First-principles data

| Crystal | Symmetry | System | Theory | Remark | log10 of the equilibrium association constant K = [XY]/([X][Y]) in dilute solution at 100 °C (pair and free-solute concentrations per host atom) | log10 of the equilibrium association constant K = [XY]/([X][Y]) in dilute solution at 400 °C (pair and free-solute concentrations per host atom) |
|---|---|---|---|---|---|---|
| Mo (molybdenum) | Im-3m | Cu-O pair (Cu on Mo's site and interstitial O), supercell with 108 lattice sites | PBEsol on rescaled r2SCAN geometries | not checked against measurements; the interaction reaches far, so further shells and periodic images may matter; only an order of magnitude, with no vibrational entropy | 13.9 | 7.9 |